- Ga single atom on defective free-standing 1H-MoSe₂ monolayer with a seven-atom vacancy (1 Mo + its 6 Se neighbours), adatom at its adsorption site, supercell with 74 sheet atoms: r2SCAN+rVV10 ε_HOMO relative to E_vac on the atom's side -5.45 eV, LUMO level, with the atom-side vacuum level as zero -5.17 eV